DFT results

SbSc3Te2 [Immm] by r2SCAN+rVV10 → net magnetic moment μ 0.00 μB/atom
SbTeTh [P4/nmm] by r2SCAN+rVV10 → net magnetic moment μ 0.00 μB/atom
SrPt5Si12 [C2/m] by r2SCAN → net magnetic moment μ 0.00 μB/atom
Sb3Se6Sm [P2_1/m] by r2SCAN+rVV10 (remark: 4f moments left out) → net magnetic moment μ 0.00 μB/atom